Relaxed structures from a DFT study of these cases:
- bis(cyclopentadienyl)dihydridomolybdenum adsorbed on a full inhibitor layer of butanethiol (bound by BuSH → C4H9S* + ½ H2; 6.1 per nm²) on bare W(110)
- the reaction MoCp2H2 → C10H11Mo* + H* (by C-H scission; MoCp2H2 = bis(cyclopentadienyl)dihydridomolybdenum) at a full inhibitor layer of butanethiol (bound by BuSH → C4H9S* + ½ H2; 6.1 per nm²) on bare W(110)
- the reaction [C4H9S]* + MoCp2H2 → H* + [C4H9S]MoH(C5H5)2 (MoCp2H2 = bis(cyclopentadienyl)dihydridomolybdenum) at a full inhibitor layer of butanethiol (bound by BuSH → C4H9S* + ½ H2; 6.1 per nm²) on bare W(110)
- the reaction MoCp2H2 → MoH(C5H5)2* + H* (MoCp2H2 = bis(cyclopentadienyl)dihydridomolybdenum) at a full inhibitor layer of butanethiol (bound by BuSH → C4H9S* + ½ H2; 6.1 per nm²) on bare W(110)
- bis(cyclopentadienyl)dihydridomolybdenum adsorbed on a full inhibitor layer of butanethiol (bound by BuSH → C4H9S* + ½ H2; 6.1 per nm²), less one molecule per cell, on bare W(110)
- the reaction MoCp2H2 → C10H11Mo* + H* (by C-H scission; MoCp2H2 = bis(cyclopentadienyl)dihydridomolybdenum) at a full inhibitor layer of butanethiol (bound by BuSH → C4H9S* + ½ H2; 6.1 per nm²), less one molecule per cell, on bare W(110)
- the reaction MoCp2H2 → MoH(C5H5)2* + H* (MoCp2H2 = bis(cyclopentadienyl)dihydridomolybdenum) at a full inhibitor layer of butanethiol (bound by BuSH → C4H9S* + ½ H2; 6.1 per nm²), less one molecule per cell, on bare W(110)
- the reaction [C4H9S]* + MoCp2H2 → H* + [C4H9S]MoH(C5H5)2 (MoCp2H2 = bis(cyclopentadienyl)dihydridomolybdenum) at a full inhibitor layer of butanethiol (bound by BuSH → C4H9S* + ½ H2; 6.1 per nm²), less one molecule per cell, on bare W(110)

They can include metastable forms and reference structures, such as a clean host or a free molecule. Learned potentials proposed many of the starting structures, and made any amorphous part.

A slab (C46H93MoS9W84), relaxed in r2SCAN+rVV10 with the first 42 atoms held:
233
Lattice="12.9382 0 0 -5.9863 11.47 0 0 0 35" pbc="T T F"
W 3.862 0.273 6
W 11.586 0.819 6
W 6.373 1.365 6
W 1.159 1.912 6
W 8.883 2.458 6
W 3.669 3.004 6
W -1.545 3.55 6
W 6.179 4.096 6
W 0.965 4.643 6
W 8.69 5.189 6
W 3.476 5.735 6
W -1.738 6.281 6
W 5.986 6.827 6
W 0.772 7.374 6
W 8.497 7.92 6
W 3.283 8.466 6
W -1.931 9.012 6
W 5.793 9.558 6
W 0.579 10.104 6
W -4.635 10.651 6
W 3.09 11.197 6
W 0 0 8.235
W 7.724 0.546 8.235
W 2.51 1.092 8.235
W 10.235 1.639 8.235
W 5.021 2.185 8.235
W -0.193 2.731 8.235
W 7.531 3.277 8.235
W 2.317 3.823 8.235
W 10.042 4.37 8.235
W 4.828 4.916 8.235
W -0.386 5.462 8.235
W 7.338 6.008 8.235
W 2.124 6.554 8.235
W -3.09 7.101 8.235
W 4.635 7.647 8.235
W -0.579 8.193 8.235
W 7.145 8.739 8.235
W 1.931 9.285 8.235
W -3.283 9.832 8.235
W 4.441 10.378 8.235
W -0.772 10.924 8.235
W 3.856 0.275 10.449
W 8.878 2.466 10.45
W 3.684 2.997 10.444
W -4.624 10.651 10.446
W 11.589 0.819 10.484
W 6.382 1.353 10.452
W 1.164 1.912 10.493
W -1.545 3.557 10.499
W 6.171 4.103 10.459
W 0.972 4.639 10.492
W 8.691 5.186 10.459
W 3.472 5.74 10.504
W -1.75 6.287 10.452
W 5.988 6.831 10.478
W 0.751 7.362 10.483
W 8.489 7.92 10.455
W 3.275 8.45 10.475
W -1.925 9.011 10.452
W 5.792 9.562 10.495
W 0.577 10.098 10.465
W 3.103 11.206 10.49
W 7.712 0.551 12.618
W 2.516 1.098 12.621
W 5.018 2.167 12.637
W -0.206 2.709 12.613
W 7.523 3.267 12.63
W 10.037 4.368 12.627
W 4.851 4.899 12.624
W -3.099 7.097 12.623
W -0.593 8.203 12.635
W 7.16 8.748 12.614
W -3.278 9.822 12.633
W 4.39 10.289 12.63
W -0.79 10.924 12.641
W 2.347 3.783 12.735
W 7.338 5.998 12.663
W 2.117 6.603 12.676
W 1.886 9.289 12.666
W 10.197 1.636 12.771
W -0.428 5.479 12.777
W 4.637 7.612 12.804
W -5.964 11.436 12.755
S 11.247 0.226 14.433
S 0.668 4.103 14.447
S 9.059 3.057 14.521
S -1.57 6.875 14.52
S 6.584 7.38 14.541
S 0.786 10.642 14.483
S -4.139 11.093 14.527
S 4.252 3.437 14.556
S 3.335 6.781 14.754
H 3.746 0.555 15.685
H 6.739 1.236 15.729
H 2.486 8.868 15.715
H 6.269 3.939 15.769
H 9.113 5.101 15.801
H 8.455 8.196 15.834
H -1.424 8.916 15.797
C 7.204 0.269 15.944
H 8.291 0.392 15.925
C 2.683 0.525 15.947
H 2.3 1.549 15.938
H 10.657 4.235 15.92
H 0.064 7.959 15.946
C 5.218 4.145 15.996
C 9.57 4.123 15.981
H 5.052 5.224 15.974
C -1.029 7.914 15.986
C 3.215 8.119 16.033
C 7.379 8.182 16.033
H 4.201 8.593 16.036
H 7.018 9.214 16.05
H -0.181 0.789 16.176
C 11.666 0.794 16.153
H 11.322 1.829 16.175
C 1.038 4.674 16.183
H 2.123 4.786 16.192
H 0.592 5.668 16.232
H 0.969 2.772 17.192
H -0.542 3.661 17.244
H 7.397 6.39 17.212
H -2.644 7.261 17.239
H -3.172 10.261 17.209
H 5.433 10.406 17.214
H -0.364 10.979 17.177
C 0.723 11.117 17.233
H 3.992 11.4 17.17
H 4.997 2.456 17.303
H 8.025 3.37 17.263
C 4.744 3.522 17.293
C 9.115 3.486 17.279
H 3.648 3.567 17.339
C 0.546 3.777 17.296
C -1.549 7.31 17.275
H 5.916 7.312 17.338
C 7.008 7.414 17.286
H 1.147 10.111 17.338
C -3.571 11.283 17.258
C 5.081 11.442 17.273
H 9.518 2.469 17.353
H -1.209 6.27 17.36
C 2.894 7.504 17.388
H -4.653 11.173 17.409
H 3.412 6.54 17.48
H 1.824 7.272 17.451
H 4.104 0.597 18.34
H 8.148 0.679 18.449
H 6.596 1.467 18.378
H 2.673 1.59 18.444
H 9.121 5.302 18.433
H -1.486 9.113 18.45
C 3.016 0.549 18.452
C 7.07 0.482 18.458
C 5.321 4.215 18.523
H 6.414 4.22 18.459
C 9.533 4.289 18.508
H 10.622 4.415 18.503
H 5.021 5.269 18.509
C -1.105 8.087 18.511
H -0.012 8.18 18.506
H 8.604 8.176 18.518
H 4.383 8.559 18.51
H 2.843 9.376 18.462
C 11.438 0.579 18.627
H 11.181 1.644 18.618
C 7.514 8.062 18.572
C 3.301 8.387 18.561
H 7.111 9.081 18.648
H 12.528 0.543 18.749
C 0.94 4.366 18.653
H 2.027 4.497 18.681
H 0.521 5.375 18.738
H 7.476 6.222 19.725
H 3.689 11.402 19.714
H 0.91 2.511 19.782
C 0.49 3.519 19.836
C 4.882 3.573 19.833
C 9.1 3.643 19.818
C 7.13 7.256 19.809
C -1.557 7.437 19.811
H -3.014 10.328 19.812
H -0.384 11.104 19.82
C 0.693 11.289 19.773
C -3.332 11.375 19.781
C 4.776 11.369 19.809
H 5.204 2.529 19.891
H 9.538 2.648 19.931
H -0.598 3.418 19.863
H 8.014 3.525 19.862
H 3.793 3.582 19.931
H -1.152 6.426 19.909
H 6.044 7.227 19.932
H -2.647 7.349 19.852
C 2.941 7.779 19.91
H 1.193 10.323 19.889
H 5.067 10.319 19.883
H -4.414 11.395 19.933
H 3.41 6.798 20.034
H 1.86 7.636 20.002
H 3.119 0.422 20.625
H 6.951 0.439 20.63
H 5.298 4.099 20.696
H 9.406 4.242 20.678
H 7.557 7.672 20.724
H -1.233 8.01 20.683
H 3.265 8.414 20.738
H 11.035 0.377 20.751
H 0.806 3.963 20.783
H 7.447 9.886 21.055
H -3.346 8.795 21.706
C 6.988 10.184 21.982
H 0.833 0.796 22.307
H 5.667 8.431 22.479
C -5.768 11.445 22.64
C 6.046 9.408 22.732
C -3.333 8.816 22.783
H -2.242 10.73 23.244
H 8.612 6.876 23.347
C -3.857 7.798 23.646
C -2.751 9.846 23.591
C 5.649 10.199 23.845
C 6.332 11.437 23.788
Mo -4.998 9.747 23.943
H 12.236 0.762 24.511
H 4.962 9.898 24.617
C -2.912 9.45 24.948
C -3.583 8.205 24.98
H -4.79 10.863 25.184
H 7.157 9.038 25.254
H -2.596 10.015 25.809
H -3.863 7.667 25.871

A slab (C46H93MoS9W84), relaxed in r2SCAN+rVV10 with the first 42 atoms held:
233
Lattice="12.9382 0 0 -5.9863 11.47 0 0 0 35" pbc="T T F"
W 3.862 0.273 6
W 11.586 0.819 6
W 6.373 1.365 6
W 1.159 1.912 6
W 8.883 2.458 6
W 3.669 3.004 6
W -1.545 3.55 6
W 6.179 4.096 6
W 0.965 4.643 6
W 8.69 5.189 6
W 3.476 5.735 6
W -1.738 6.281 6
W 5.986 6.827 6
W 0.772 7.374 6
W 8.497 7.92 6
W 3.283 8.466 6
W -1.931 9.012 6
W 5.793 9.558 6
W 0.579 10.104 6
W -4.635 10.651 6
W 3.09 11.197 6
W 0 0 8.235
W 7.724 0.546 8.235
W 2.51 1.092 8.235
W 10.235 1.639 8.235
W 5.021 2.185 8.235
W -0.193 2.731 8.235
W 7.531 3.277 8.235
W 2.317 3.823 8.235
W 10.042 4.37 8.235
W 4.828 4.916 8.235
W -0.386 5.462 8.235
W 7.338 6.008 8.235
W 2.124 6.554 8.235
W -3.09 7.101 8.235
W 4.635 7.647 8.235
W -0.579 8.193 8.235
W 7.145 8.739 8.235
W 1.931 9.285 8.235
W -3.283 9.832 8.235
W 4.441 10.378 8.235
W -0.772 10.924 8.235
W 3.857 0.269 10.458
W 11.589 0.805 10.468
W 6.374 1.358 10.459
W 1.162 1.913 10.47
W 8.887 2.454 10.469
W 3.679 3.001 10.462
W -1.538 3.558 10.476
W 6.171 4.098 10.462
W 0.974 4.64 10.479
W 8.688 5.185 10.46
W 3.475 5.736 10.477
W -1.739 6.286 10.47
W 5.992 6.832 10.473
W 0.757 7.367 10.473
W 8.486 7.922 10.468
W 3.285 8.455 10.471
W -1.933 9.009 10.465
W 5.795 9.567 10.482
W 0.58 10.101 10.47
W -4.632 10.649 10.476
W 3.091 11.193 10.469
W 7.723 0.564 12.616
W 2.505 1.091 12.64
W -0.207 2.722 12.605
W 7.52 3.272 12.641
W 10.029 4.383 12.618
W 4.839 4.915 12.64
W -3.088 7.085 12.637
W -0.578 8.192 12.633
W -0.772 10.919 12.645
W 12.904 0.013 12.712
W 10.217 1.654 12.66
W 5.013 2.173 12.666
W 2.314 3.796 12.679
W -0.385 5.459 12.742
W 7.322 6.011 12.678
W 2.126 6.564 12.661
W 4.608 7.665 12.693
W 7.147 8.732 12.671
W 1.916 9.298 12.66
W -3.287 9.838 12.671
W 4.419 10.36 12.674
S 9.137 2.991 14.477
S 0.698 3.974 14.534
S -1.511 6.894 14.521
S 0.869 10.631 14.484
S 4.424 3.495 14.63
S -3.869 11.188 14.649
S 3.424 6.743 14.68
S 6.933 7.328 14.697
S 5.437 11.344 14.682
H 4.278 0.109 15.706
H 0.742 1.879 15.73
H 6.58 3.807 15.714
H -0.224 8.603 15.724
H 8.505 0.346 15.815
H 6.926 1.172 15.813
H 10.666 4.348 15.808
H 9.11 7.098 15.758
C 7.427 0.207 15.94
H -0.834 2.658 15.884
C 0.243 2.826 15.949
H 8.979 4.892 15.935
H 3.365 8.865 15.905
H 5.483 9.227 15.915
C 3.252 0.36 15.989
H 3.152 1.449 15.967
C 9.636 4.018 15.967
C 5.561 4.098 15.984
H 5.488 5.188 15.963
C 8.206 7.65 16.019
C -1.099 8.005 15.984
H 1.847 7.954 16.032
H -4.502 8.718 15.998
C 2.936 7.874 16.07
H -1.964 8.668 16.056
C 5.841 10.234 16.126
H 6.933 10.219 16.164
H 0.054 6.62 17.147
H 10.074 2.299 17.179
C 9.462 3.207 17.234
C -0.887 7.176 17.235
H 5.24 2.437 17.308
H 8.423 2.865 17.3
C 0.666 3.421 17.278
C 5.101 3.524 17.309
H 1.751 3.585 17.274
H 7.455 6.126 17.325
H 3.06 6.159 17.336
H -1.68 6.422 17.313
H 4.504 7.149 17.342
C 3.408 7.202 17.348
C 7.625 7.209 17.349
H 1.588 10.03 17.304
H 0.01 10.795 17.274
C 1.087 11.002 17.25
C -3.153 11.263 17.332
H 11.461 0.44 17.403
H 4.021 3.69 17.413
H 0.204 4.406 17.407
H -2.878 10.204 17.393
H 4.165 10.745 17.38
C 5.259 10.835 17.391
H -4.248 11.293 17.41
H 6.636 7.662 17.48
H 0.719 1.531 18.313
H 4.524 0.533 18.444
H 8.534 0.587 18.427
H 6.961 1.346 18.401
H 3.149 1.61 18.428
H -0.807 2.375 18.438
H 6.89 4.012 18.41
H -2.065 4.303 18.434
H -3.447 7.119 18.407
H -0.063 8.758 18.444
C 7.461 0.373 18.464
C 3.431 0.554 18.509
C 0.278 2.525 18.451
C 9.819 4.005 18.484
C 5.806 4.142 18.512
H 9.244 4.937 18.485
H 5.629 5.223 18.506
C 8.501 7.56 18.545
C -0.87 8.025 18.505
C 2.926 7.86 18.633
H 1.836 7.954 18.599
H -4.286 8.645 18.578
H -1.796 8.606 18.559
H 6.913 10.256 18.632
H 3.319 8.88 18.704
H 5.555 9.154 18.716
C 5.818 10.217 18.671
H 0.214 6.613 19.746
H 10.117 2.303 19.801
C 0.696 3.098 19.797
H 1.781 3.228 19.848
C 9.556 3.241 19.775
C 5.338 3.555 19.837
H 2.91 6.043 19.81
H 7.716 6.005 19.843
C -0.719 7.184 19.765
C 1.131 11.174 19.789
C 2.982 0.004 19.852
H 1.892 0.052 19.946
H 11.578 0.521 19.887
H 5.534 2.481 19.89
H 8.496 2.989 19.872
H -1.54 6.467 19.857
H 4.413 6.953 19.929
C 3.325 7.055 19.862
C 7.911 7.08 19.866
H 1.645 10.214 19.891
C 5.326 10.931 19.922
H 0.058 10.98 19.872
H 4.262 3.698 19.967
H 0.237 4.076 19.965
H -2.71 10.427 19.972
H 4.235 10.871 20.009
H 6.962 7.582 20.079
H 7.409 0.329 20.636
H 0.399 2.446 20.622
H 3.411 0.564 20.686
H 9.844 3.825 20.651
H 5.839 4.029 20.685
H 8.589 7.278 20.7
H -0.713 7.804 20.665
H 2.971 7.514 20.788
H 5.761 10.519 20.835
H -4.647 9.576 21.327
H 5.095 8.415 21.696
C -4.514 9.726 22.385
H 1.409 0.475 22.587
C 5.096 8.556 22.764
H 3.843 10.379 23.023
C -4.448 10.981 23.051
H 6.146 11.13 23.136
H 8.685 7.653 23.192
C -4.304 8.714 23.378
H 6.301 6.83 23.529
C 4.408 9.577 23.471
C 5.73 7.72 23.74
Mo 6.705 9.725 23.874
C -4.212 10.753 24.427
C -4.124 9.351 24.649
C 4.619 9.387 24.858
C 5.44 8.24 25.043
H 6.483 10.799 25.148
H 1.854 0.044 25.185
H -3.909 8.87 25.589
H 4.236 10.018 25.642
H 5.734 7.817 25.99

A slab (C36H81S9W84), relaxed in r2SCAN+rVV10 with the first 42 atoms held:
210
Lattice="12.9382 0 0 -5.9863 11.47 0 0 0 27.5" pbc="T T F"
W 3.862 0.273 6
W 11.586 0.819 6
W 6.373 1.365 6
W 1.159 1.912 6
W 8.883 2.458 6
W 3.669 3.004 6
W -1.545 3.55 6
W 6.179 4.096 6
W 0.965 4.643 6
W 8.69 5.189 6
W 3.476 5.735 6
W -1.738 6.281 6
W 5.986 6.827 6
W 0.772 7.374 6
W 8.497 7.92 6
W 3.283 8.466 6
W -1.931 9.012 6
W 5.793 9.558 6
W 0.579 10.104 6
W -4.635 10.651 6
W 3.09 11.197 6
W 0 0 8.235
W 7.724 0.546 8.235
W 2.51 1.092 8.235
W 10.235 1.639 8.235
W 5.021 2.185 8.235
W -0.193 2.731 8.235
W 7.531 3.277 8.235
W 2.317 3.823 8.235
W 10.042 4.37 8.235
W 4.828 4.916 8.235
W -0.386 5.462 8.235
W 7.338 6.008 8.235
W 2.124 6.554 8.235
W -3.09 7.101 8.235
W 4.635 7.647 8.235
W -0.579 8.193 8.235
W 7.145 8.739 8.235
W 1.931 9.285 8.235
W -3.283 9.832 8.235
W 4.441 10.378 8.235
W -0.772 10.924 8.235
W 3.857 0.269 10.458
W 11.589 0.804 10.468
W 6.374 1.358 10.458
W 1.162 1.913 10.469
W 8.887 2.454 10.469
W 3.678 3.001 10.462
W -1.538 3.558 10.476
W 6.17 4.098 10.462
W 0.975 4.64 10.478
W 8.688 5.185 10.459
W 3.474 5.735 10.478
W -1.739 6.286 10.47
W 5.991 6.832 10.474
W 0.757 7.367 10.473
W 8.485 7.922 10.468
W 3.285 8.454 10.471
W -1.933 9.01 10.466
W 5.795 9.566 10.483
W 0.58 10.101 10.47
W -4.632 10.648 10.476
W 3.091 11.193 10.469
W 7.722 0.563 12.616
W 2.505 1.091 12.642
W -0.208 2.721 12.605
W 7.52 3.272 12.64
W 10.028 4.384 12.618
W 4.838 4.913 12.642
W -3.089 7.085 12.635
W -0.578 8.193 12.632
W -0.773 10.919 12.644
W 12.904 0.013 12.71
W 10.217 1.655 12.659
W 5.014 2.172 12.665
W 2.314 3.795 12.681
W -0.385 5.459 12.741
W 7.321 6.01 12.676
W 2.126 6.564 12.663
W 4.607 7.664 12.695
W 7.146 8.731 12.672
W 1.916 9.298 12.659
W -3.288 9.839 12.674
W 4.418 10.36 12.674
S 9.138 2.993 14.476
S 0.694 3.969 14.535
S -1.511 6.884 14.515
S 0.864 10.627 14.482
S 4.415 3.486 14.631
S 3.421 6.739 14.685
S 6.933 7.319 14.697
S -3.863 11.196 14.654
S 5.441 11.347 14.681
H 4.278 0.106 15.73
H 0.74 1.87 15.726
H 6.568 3.788 15.722
H 9.119 7.079 15.733
H -0.219 8.591 15.714
H 8.497 0.343 15.816
H 6.919 1.171 15.806
H 10.667 4.341 15.815
C 7.418 0.205 15.936
H -0.836 2.649 15.885
C 0.241 2.817 15.949
H 8.98 4.885 15.944
H 3.349 8.871 15.892
H 5.479 9.229 15.91
C 3.25 0.347 16.012
H 3.144 1.435 16.01
C 9.636 4.011 15.971
C 5.55 4.086 15.989
H 5.483 5.177 15.966
C 8.22 7.631 16.007
H 1.846 7.941 16.046
C -1.085 7.984 15.98
H -4.486 8.699 15.985
C 2.936 7.876 16.072
H -1.955 8.641 16.072
C 5.847 10.233 16.119
H 6.939 10.208 16.151
H 0.091 6.589 17.104
H 10.073 2.283 17.17
C 9.462 3.192 17.233
C -0.848 7.144 17.218
C 1.07 11.003 17.246
H 5.21 2.43 17.317
H 8.423 2.851 17.297
C 0.668 3.407 17.278
C 5.085 3.519 17.317
H 1.752 3.575 17.27
H 7.499 6.108 17.336
H -1.64 6.39 17.306
H 4.531 7.183 17.326
C 7.655 7.193 17.345
H 1.568 10.029 17.301
H -0.008 10.799 17.265
C -3.162 11.219 17.341
H 11.515 0.429 17.425
H 4.008 3.7 17.424
H 0.204 4.391 17.412
H 3.093 6.186 17.374
C 3.435 7.23 17.354
H -2.878 10.161 17.381
H 4.18 10.781 17.366
C 5.276 10.833 17.389
H -4.258 11.237 17.407
H 6.662 7.636 17.478
H 0.736 1.518 18.311
H 8.517 0.58 18.428
H 6.947 1.347 18.394
H -0.795 2.352 18.443
H 6.885 3.99 18.409
H -2.064 4.282 18.437
H -3.416 7.123 18.407
H -0.004 8.721 18.417
C 7.442 0.372 18.46
C 3.4 0.485 18.546
H 4.494 0.47 18.498
H 3.115 1.541 18.488
C 0.288 2.508 18.451
C 9.822 3.976 18.491
C 5.803 4.13 18.516
H 9.239 4.903 18.512
H 5.637 5.213 18.514
C 8.536 7.581 18.526
C -0.803 7.98 18.494
H -4.239 8.664 18.507
C 2.976 7.921 18.63
H 1.883 7.953 18.644
H -1.732 8.552 18.583
H 3.311 8.964 18.63
H 5.527 9.1 18.644
H 6.897 10.186 18.644
C 5.801 10.159 18.654
H 0.323 6.549 19.672
C -0.604 7.125 19.738
H 10.14 2.25 19.77
C 0.711 3.086 19.794
H 1.793 3.237 19.832
C 9.576 3.187 19.77
C 5.336 3.545 19.842
C 1.103 11.175 19.784
H 5.521 2.468 19.889
H 8.518 2.929 19.873
H 7.794 6.097 19.93
H 3.116 6.179 19.909
H -1.426 6.413 19.857
C 3.479 7.21 19.88
H 4.572 7.17 19.897
C 7.94 7.179 19.868
H 1.613 10.214 19.889
C 5.283 10.816 19.926
H 0.029 10.985 19.86
H -4.145 11.394 19.947
C -3.054 11.366 19.871
H 11.603 0.385 19.989
H 4.262 3.697 19.976
H 0.235 4.055 19.968
H 6.966 7.652 20.017
H -2.745 10.321 19.969
H 4.19 10.819 19.953
H 7.378 0.331 20.632
H 0.438 2.427 20.621
H -0.554 7.734 20.642
H 3.34 0.447 20.721
H 9.871 3.755 20.654
H 5.846 4.011 20.689
H 8.584 7.479 20.697
H 3.148 7.708 20.793
H 5.636 10.297 20.82

A slab (C42H84MoS8W84), relaxed in r2SCAN+rVV10 with the first 42 atoms held:
219
Lattice="12.9382 0 0 -5.9863 11.47 0 0 0 32.5" pbc="T T F"
W 3.862 0.273 6
W 11.586 0.819 6
W 6.373 1.365 6
W 1.159 1.912 6
W 8.883 2.458 6
W 3.669 3.004 6
W -1.545 3.55 6
W 6.179 4.096 6
W 0.965 4.643 6
W 8.69 5.189 6
W 3.476 5.735 6
W -1.738 6.281 6
W 5.986 6.827 6
W 0.772 7.374 6
W 8.497 7.92 6
W 3.283 8.466 6
W -1.931 9.012 6
W 5.793 9.558 6
W 0.579 10.104 6
W -4.635 10.651 6
W 3.09 11.197 6
W 0 0 8.235
W 7.724 0.546 8.235
W 2.51 1.092 8.235
W 10.235 1.639 8.235
W 5.021 2.185 8.235
W -0.193 2.731 8.235
W 7.531 3.277 8.235
W 2.317 3.823 8.235
W 10.042 4.37 8.235
W 4.828 4.916 8.235
W -0.386 5.462 8.235
W 7.338 6.008 8.235
W 2.124 6.554 8.235
W -3.09 7.101 8.235
W 4.635 7.647 8.235
W -0.579 8.193 8.235
W 7.145 8.739 8.235
W 1.931 9.285 8.235
W -3.283 9.832 8.235
W 4.441 10.378 8.235
W -0.772 10.924 8.235
W 3.279 8.458 10.45
W 3.858 0.275 10.456
W 11.585 0.815 10.483
W 6.376 1.357 10.459
W 1.168 1.914 10.488
W 8.882 2.465 10.464
W 3.682 3.005 10.461
W -1.547 3.559 10.489
W 6.171 4.101 10.461
W 0.958 4.63 10.485
W 8.694 5.186 10.455
W 3.466 5.727 10.496
W -1.743 6.293 10.461
W 5.983 6.825 10.465
W 0.771 7.361 10.496
W 8.488 7.919 10.459
W -1.923 9.007 10.462
W 5.8 9.566 10.484
W 0.579 10.1 10.464
W -4.627 10.654 10.464
W 3.093 11.207 10.484
W 7.711 0.555 12.614
W 2.515 1.085 12.623
W -0.224 2.681 12.606
W 7.513 3.269 12.644
W 10.033 4.372 12.62
W 7.338 5.995 12.646
W 2.163 6.618 12.613
W -0.566 8.197 12.65
W 7.158 8.732 12.615
W -3.284 9.813 12.646
W 4.412 10.331 12.616
W -0.784 10.918 12.646
W 5.016 2.173 12.651
W 4.824 4.929 12.651
W -3.098 7.092 12.651
W 4.633 7.626 12.684
W 1.915 9.274 12.685
W 10.209 1.632 12.767
W 2.334 3.805 12.775
W -0.41 5.47 12.777
W 6.955 11.445 12.764
S 0.571 3.99 14.428
S 11.176 0.139 14.491
S 9.063 3.135 14.546
S 4.145 3.469 14.54
S -1.542 6.919 14.539
S 6.379 7.264 14.485
S 0.796 10.642 14.483
S -4.105 11.128 14.555
H 6.67 1.235 15.715
H 8.281 8.114 15.684
H 4.598 8.957 15.74
H 3.838 0.388 15.763
H 8.287 0.522 15.842
H 5.951 4.498 15.771
H 8.899 5.22 15.755
H -1.448 8.998 15.763
H 3.118 9.846 15.801
C 7.219 0.309 15.915
H 2.517 1.556 15.947
H 10.517 4.518 15.925
C 7.214 8.138 15.924
H 6.883 9.179 15.903
C 2.771 0.494 15.984
C 9.447 4.297 15.971
C 4.892 4.37 16.014
H 4.414 5.352 16.042
C -1.077 7.997 16.008
H 0.016 8.023 16.032
C 4.859 11.022 16.237
C 0.571 3.927 16.282
C 4.079 9.732 16.311
H 0.238 1.807 16.361
H -1.218 2.759 16.508
H 1.627 3.927 16.566
H 0.119 4.87 16.606
H 10.331 0.388 16.72
H 5.853 10.933 16.683
C -0.169 2.716 16.818
H 3.591 7.189 17.136
H 5.119 2.573 17.166
H 7.306 6.439 17.228
H -2.771 7.363 17.159
C 6.877 7.448 17.228
H -3.409 10.239 17.244
C 0.854 11.134 17.231
H 7.958 3.478 17.277
C 4.678 3.571 17.285
C 9.041 3.65 17.28
H 5.793 7.314 17.307
C -1.684 7.446 17.282
H 1.279 10.126 17.285
H -0.233 11.003 17.271
C -3.627 11.313 17.289
H 9.497 2.654 17.351
H 3.604 3.407 17.439
H 2.085 8.056 17.371
H -4.715 11.391 17.405
H -1.325 6.423 17.45
C 3.86 9.252 17.741
C 3.098 7.935 17.767
H 4.826 9.132 18.243
C -0.064 2.639 18.341
H 6.323 4.47 18.342
H -1.718 9.327 18.323
H 3.319 10.01 18.318
H 4.126 0.336 18.419
C 7.313 0.475 18.433
H 8.4 0.603 18.373
H 6.896 1.485 18.373
H 9.006 5.479 18.418
C 7.378 8.223 18.442
H 8.465 8.333 18.376
H 6.98 9.245 18.408
C 3.041 0.462 18.506
H 2.875 1.544 18.5
C 5.265 4.252 18.52
C 9.44 4.476 18.499
H -2.412 4.625 18.488
C -1.367 8.306 18.505
H 12.405 0.53 18.563
H 0.993 2.532 18.612
H -0.279 8.383 18.618
H 11.01 1.593 18.704
H 4.78 5.224 18.664
H -0.389 3.591 18.779
H 3.02 7.533 18.776
C 12.071 1.496 18.947
H 0.217 6.012 19.246
H 2.377 4.424 19.465
H 5.599 2.43 19.659
H -3.075 7.695 19.703
C 5.125 3.406 19.782
C 9.024 3.837 19.817
H 7.394 6.549 19.825
H 5.901 7.486 19.845
C 6.989 7.563 19.758
C -1.99 7.77 19.79
H 1.412 10.301 19.84
C -3.436 11.342 19.822
C 0.959 11.294 19.759
H 9.485 2.854 19.942
H 7.941 3.695 19.861
C 1.036 6.146 19.933
H -3.277 10.262 19.854
H -0.124 11.167 19.851
H 1.48 0.048 19.955
H 12.164 1.469 20.034
H 4.077 3.223 20.032
C 2.194 5.314 20.046
H -1.617 6.775 20.044
H 7.286 0.418 20.61
H 5.59 3.891 20.643
H 7.356 8.128 20.618
H -1.776 8.421 20.641
H 3.07 0.31 20.678
H 9.315 4.456 20.669
C 1.222 7.242 20.821
H 1.378 2.54 20.872
C 3.083 5.895 21.009
H 0.525 8.046 20.985
H -1.151 3.467 21.239
H 4.054 5.53 21.298
C 2.469 7.091 21.471
C 1 3.028 21.756
C -0.334 3.522 21.94
Mo 1.144 5.242 22.014
H 2.875 7.758 22.214
H -0.152 6.228 22.44
C 1.739 3.253 22.963
H 2.762 2.97 23.154
C -0.405 4.035 23.266
H 1.672 6.02 23.408
H -1.27 4.492 23.717
C 0.855 3.868 23.887
H 1.108 4.179 24.887
